Calculated properties

[r2SCAN+rVV10] (C12H10O4N2)Cl2 in C2: nitrogen electric field gradient (Vzz) = 2.02 ×10²¹ V/m², nitrogen electric field gradient (EFG) asymmetry parameter = 0.45, N quadrupolar coupling constant CQ (absolute value) = 0.997 MHz, N NQR frequency ν_NQR (highest line) = 0.860 MHz, chlorine electric field gradient (Vzz) = -3.88 ×10²¹ V/m², chlorine electric field gradient (EFG) asymmetry parameter = 0.40
[DFT (r2SCAN)] CaIrGa6 in P4/mmm: shortest Ga–Ga bond length = 2.43 Å, distance between the nearest iridium and gallium atoms = 2.54 Å, distance between the nearest calcium and gallium atoms = 3.22 Å
[r2SCAN+rVV10] Tl8HgS4 in R-3m: distance between the nearest thallium and sulfur atoms = 2.85 Å, distance between the nearest thallium and mercury atoms = 3.05 Å
[DFT (r2SCAN)] Rh2MoO6 in P4_2/mnm: solar energy absorption of an opaque layer = 60 %, visible light transmission (VLT) through a 10 nm film = 39 %, width of the hyperbolic region = 0.00 eV, interband ε2 averaged over 800–2500 nm = 6.1
[DFT (r2SCAN)] Cu2CdO3 in Pmmn: electron effective mass along a = 0.96 m_e, me*[010] = 9.8 m_e, electron effective mass along [001] = 18 m_e
[DFT (r2SCAN)] Mg8IrBi2 in C2/m: PDOS(EF) of iridium 5d orbitals per eV per atom of Ir = 0.21, PDOS(EF) of bismuth 6s orbitals per eV per atom of Bi = 0.019, PDOS(EF) of bismuth 6p orbitals per eV per atom of Bi = 0.32
[r2SCAN with spin–orbit coupling] Cu2MoSe4 in I-42m: energy separation of the spin-split valence bands = 0.00 meV, spin-splitting parameter α of the valence band = 0.13 eV Å, SOC-induced conduction-band spin splitting = 0.00 meV, spin-splitting parameter α of the conduction band = 0.11 eV Å
[DFT (r2SCAN)] Ba2Co5Ge4 in C2/m: elastic modulus c46 = -4.4 GPa